DFT results

Calculations on the etch step (*Ge)GeF3 + HCl(g) → *GeH + GeClF3(g) (HCl breaking the last Ge-Ge back bond; once the site has reacted with 2 F2) on Ge(111) terminated with one F per outermost Ge atom (periodic surface cell, 1.25 nm² in area) with RPBE//r²SCAN+rVV10 (remark: not checked against measurements; a better way to the gas may need less; an adsorbed atom starts beneath the surface; other bonds change too) yield a desorption energy of the gaseous product of -0.23 eV.
With harmonic transition-state theory on RPBE//rev-vdW-DF2, we obtain for the surface reaction Si₂H₆(a) → 2 SiH₃(a) on Si-terminated NiSi₂ (111) precovered with 15.6 Ni per square nanometre (slab area 1.15 × 10⁻¹⁴ cm² per cell) (remark: the surface itself rearranges) a log10 of the backward rate constant in s⁻¹ (300 °C, per site at unit coverages) of 1.8 and a log10 of the reaction probability per collision from the gas (300 °C) of 0.0.
Calculations on the reaction Al(C2H5)3* → Al(C2H5)2* + C2H5* on Al/Ni-terminated NiAl(110) precovered with 2.4 dmap per nm² (1.64 nm² cell, dmap: 1-dimethylamino-2-propoxide) with rev-vdW-DF2 (remark: this method missed its lab check on clean surfaces' barriers; the layer has a lower arrangement that the search missed; the saddle has no imaginary mode on a rigid slab; any barrier to entering the layer is left out) yield an energy of the transition state relative to the gas-phase reactant of 0.13 eV.
With r2SCAN meta-GGA, we obtain for Mn on the Zn site (Mn_Zn) in ZnTe (ground-state configuration in each charge state) (remark: not checked against measurements) a relaxation volume (charge 0) of 6.0 Å³, a slope of the formation energy with tensile biaxial strain in the (001) plane (charge 0) of -17 meV/% and a slope of the formation energy with tensile strain under uniaxial stress along [110] (charge 0) of -9 meV/%.
Calculations on a Si atom (bonded to 4 O, and to O of the surface) of intact adsorbed Si(OEt)4 on clean monoclinic HfO₂(1̄11) surface (surface coverage 0.76 nm⁻²) with PBEsol ΔSCF on r²SCAN+rVV10 geometries (remark: its lab check passed, but had no case like this) yield a core-level Si 2p3/2 binding energy (from the vacuum level of the adsorbate-free surface, calibrated to one measured line) of 108.03 eV.
Calculations on Co on the Hf site (Co_Hf) in ordered Hf₀.₅Zr₀.₅O₂ (Pc, monoclinic) (polar orthorhombic phase, Hf and Zr in alternate (001) planes, charge -1, spin 2, about C1 symmetry, nucleus: O with 2 Zr at 2.09 to 2.22 Å, 1 Co at 2.22 Å and 1 Hf at 2.23 Å, 2.22 Å from the atom with the most spin) with r²SCAN on HSE06 geometries yield a quadrupole coupling eQVzz/h of ¹⁷O of -1.81 MHz and a net spin on the atom (in its Voronoi cell) of 0.093 electrons.
Calculations on the Re–F complex (Re_Mo–F_S) in 2H-MoS₂ (2H polytype, at the measured lattice, charge 0, atom: F with 2 Mo at 2.14 Å, part of the defect) with r²SCAN ΔSCF (remark: such values missed their lab check, which had only other elements) yield a core-level F 1s binding-energy shift (relative to F on S's site at charge -1) of 0.58 eV, an initial-state part of the F 1s shift (relative to F on S's site at charge -1) of 0.46 eV and a final-state (screening) part of the F 1s shift (relative to F on S's site at charge -1) of 0.12 eV.
Calculations on the reaction Mo((CH3)3CN)2(N(CH3)2)2* → Mo(CH3C(CH2)(CH3)N)((CH3)3CN)(N(CH3)2)2* + H* on Si-terminated tetragonal MoSi2(112) precovered with 19.4 Mo per nm² (slab area 1.65 × 10⁻¹⁴ cm² per cell) with RPBE//rev-vdW-DF2 yield an energy of the transition state relative to the gas-phase reactant of -1.13 eV.
With PBEsol on HSE06 geometries, we obtain for Al on Ge's site next to a vacancy of O in rutile GeO2 (P42/mnm) (charge 0, spin 1/2, about C2v symmetry) (remark: this charge is never the stable one) a net spin on all the Al atoms of 0.03 electrons, a net spin on all the Ge atoms of 0.49 electrons and a net spin on all the O atoms of 0.48 electrons.
With r2SCAN meta-GGA, we obtain for an O atom (bonded to 1 In, 1 Ga and 2 Zn; 2.96 Å from the defect) at an O vacancy (charge +2; the missing O was bonded to 1 In, 1 Ga and 2 Zn; nearest metals Zn at 1.9 Å, Ga at 2.0 Å, Zn at 2.4 Å, In at 2.5 Å and Ga at 3.2 Å) in amorphous InGaZnO4 (remark: such values missed their lab check; a learned potential made the glass) a quadrupole coupling C_Q of ¹⁷O of 2.68 MHz and a field-gradient asymmetry η of 0.77.
With HSE06 hybrid DFT, we obtain for interstitial Mn (Mnᵢ) in hexagonal La₂O₃ (remark: a lower state may be missing; less sure for a partly filled d or f shell; r2SCAN misplaces the host's 4f levels; an unsure finite-size correction; the carriers may be the host's own; a charge may not be stable; the host's gap may be too narrow; this method missed its lab check) a transition level above valence band (+5/+4) of 0.57 eV and a transition level below conduction band (+5/+4) of 4.66 eV.
With PBEsol at r²SCAN's lattice, we obtain for the Si–Li complex (Si_Al–Li_Al) in AlN (charge 0, C1 symmetry, local vibrational mode: the 2nd highest of 2, mainly a stretch of N-Li, in a phonon gap) (remark: its lab check passed, but had no case like this) a harmonic wavenumber of 581 cm-1.
With r2SCAN meta-GGA, we obtain for an O atom (bonded to 3 Ga; 2.57 Å from the defect) at an O vacancy holding two H (charge 0; as two H on metals; the missing O was bonded to 3 Ga; nearest metals Ga at 1.8 Å, Ga at 1.9 Å, Ga at 2.0 Å, Ga at 2.8 Å and Ga at 3.2 Å) in Ga₂O₃ in the amorphous state (remark: not checked against measurements; a learned potential made the glass; with the core hole its sign may differ) an initial-state O 1s binding-energy shift (relative to its element's mean in the defect-free film) of 0.26 eV and an initial-state O 1s binding-energy shift (relative to the same atom without the defect) of -0.23 eV.
Calculations on a Cl atom (bonded to 3 Ir of the surface) of reacted SOCl2 (split into ClOS (on Ir and O) and Cl (on Ir)) on Ir(111) surface with a 1/4 ML (2×2) oxygen overlayer in fcc hollow sites (surface coverage 0.98 nm⁻²) with RPBE ΔSCF on r²SCAN+rVV10 geometries (remark: other products may be lower) yield a core-level Cl 2p3/2 binding energy (from the Fermi level, calibrated to one measured line) of 198.49 eV.
Calculations on near-interface Si dangling bond (back bonds: 2 Si, 1 O) in HfSiO₄ on Si(001) (0.6 Å into the Si from interface 2, the lower (001) face of Si against HfSiO4, total charge 0, reaction: Si-Cl + H2O → Si-OH + HCl) with HISS (remark: one path at one site in one model; the molecule starts bonded to another atom; not checked against measurements) yield an energy of the initial state relative to the neutral passivated site alone and H2O in the gas of -0.81 eV.
Calculations on the Mg–F complex (Mg_Si–F_C) in 4H-SiC (P6₃mc, hexagonal) (4H polytype, charge +1, Cs symmetry, atom: the defect's Mg, with 3 C and 1 F as neighbours) with r2SCAN meta-GGA (remark: may depend on the cell's size and k-points) yield an on-site force constant (stiffest axis, with all other atoms held) of 16.1 eV/Å², an on-site force constant (middle axis, with all other atoms held) of 14.6 eV/Å² and an on-site force constant (softest axis, with all other atoms held) of 8.75 eV/Å².
Calculations on an O atom (bonded to 1 In, 1 Ga and 1 Zn at 1.82 to 2.03 Å) in amorphous In-Ga-Zn-O (In:Ga:Zn = 3:2:1) (melt-quench model no. 8, without defects) with r²SCAN with semicore states (remark: such values missed their lab check; a learned potential made the glass) yield a quadrupole coupling C_Q of ¹⁷O of 4.20 MHz.
Calculations on Rh on the Ti site (Rh_Ti) in rhombohedral TiBaO₃ (R3m, rhombohedral) (best-case growth conditions for incorporation, μ_Rh = -0.9 eV and μ_Ti = -8.59 eV with the elemental standard states as zero) with r²SCAN with HSE06 band edges (remark: the defect may not keep this charge in a larger cell; not checked against measurements) yield a formation energy with Fermi level at valence band top (charge -3) of 9.97 eV.
With ωB97M-V//ωB97X-D3(BJ), we obtain for the product complex of the gas-phase ligand exchange Ti(N(CH3)2)2Cl2 + Al(CH3)3 → Ti(N(CH3)2)(CH3)Cl2 + Al(N(CH3)2)(CH3)2 (S = 0) (remark: not checked against measurements) an enthalpy at 298 K relative to the separated reactants of -108.0 kJ/mol.
With harmonic transition-state theory on rev-vdW-DF2, we obtain for the reaction Ru(acac)3* → Ru(acac)2* + acac* on Ru(0001) precovered with 5.0 O per nm² (1.59 nm² cell, acac: acetylacetonate) (remark: this method missed its lab check on clean surfaces' barriers; the barrier may be far too high, as the path may not begin at the reactant's lowest pose; any barrier to entering the layer is left out; DFT didn't follow the whole path; may be too fast, as any rise to the separated fragments isn't counted) a log10 of the reaction probability per collision from the gas (300 °C, if the layer doesn't block it) of 0.0.
Calculations on Bi on the Hf site (Bi_Hf) in HfSiO₄ (I4₁/amd, tetragonal) (total magnetic moment 0 μB for q = +1 and 1 μB for q = 0) with HISS (remark: such barriers missed their lab check, and real ones can be far lower) yield a classical capture barrier from the configuration-coordinate curves (hole capture at charge 0) of 0.47 eV and a Marcus capture barrier (hole capture at charge 0) of 0.33 eV.
With ωB97M-V//ωB97X-D3(BJ), we obtain for the gas-phase ligand exchange Ti(CH3)I3 + Al(CH3)3 → Ti(CH3)2I2 + Al(CH3)2I a Eckart tunneling factor at the highest transition state (100 °C) of 1, a Eckart tunneling factor at the highest transition state (200 °C) of 1, a Eckart tunneling factor at the highest transition state (300 °C) of 1 and a Eckart tunneling factor at the highest transition state (400 °C) of 1.
With r²SCAN on r²SCAN+rVV10 geometries, we obtain for one Kr atom in HfAl₂O₅ in the amorphous state (at one cell's bottleneck, in a ring of 4 Al, 1 Hf and 5 O atoms, centred 1 Å from the nearest atom of the undisturbed glass, closest contact Kr to O 2.55 Å) (remark: not checked against measurements; a learned potential made the glass; bonds of the glass change; one of the path's saddles is unconfirmed, so the barrier may be too low; a lower path may be missing) a barrier to permeation (highest point of the easiest path through the glass, relative to the free gas) of 7.00 eV.
Calculations on Pt on In's site in In3AlAs4 (P-43m) (an ordered alloy) with r²SCAN+rVV10 with HSE06 band edges (remark: unreliable, as a larger cell changes the relaxation energy greatly) yield a relaxation energy (hole capture at charge -1) of 0.19 eV and a mean phonon energy (hole capture at charge -1) of 18 meV.